{"formula": "Al4CoPtRu2", "sg": "P4/mmm", "xc": "HSE06", "N(E) within ~0.4 eV of E_F [states/eV per atom]": 0.202}